Calculated properties

DFT (r2SCAN) gives ScCeGe (I4/mmm) a d ln μ/d ln V of the magnetic moment μ of 0.41 and a bulk modulus under hydrostatic loading of 62.5 GPa.

DFT (r2SCAN) predicts that Ir2RhV3 (P4/mmm) has a CIE L* of 84, a CIE a* of -1, a CIELAB b* of 0.00 and a CIELAB chroma C* of 2.

DFT (r2SCAN) predicts that CrLa3N5 (I4/mcm) has a Vzz(Cr) of -1.33 ×10²¹ V/m², a (Vxx − Vyy)/Vzz at the Cr site of 0.00, a magnitude of the Cr quadrupole coupling constant of 4.83 MHz and a highest nuclear quadrupole resonance frequency of chromium of 2.42 MHz.

r2SCAN+rVV10 gives C11H14ClN3O (P2_1) a C 2p PDOS per atom integrated over occupied states of 2.7, a VBM-referenced center of mass of the occupied C 2p partial DOS of -5.14 eV, a H 1s PDOS per atom integrated over occupied states of 0.6, a VBM-referenced center of mass of the occupied H 1s partial DOS of -6.69 eV, an O 2p PDOS per atom integrated over occupied states of 4.7 and a VBM-referenced center of mass of the occupied O 2p partial DOS of -3.60 eV.